compound	case	functional	mean distance from P to 4 N neighbours (for the defect's P) [Å]
β-silicon nitride	pair made of a P dopant on a Si site and a Hf dopant on a Si site (PSi–HfSi), +1 charge state, slightly distorted from Cs to C1 symmetry	RPBE at r2SCAN's lattice	1.648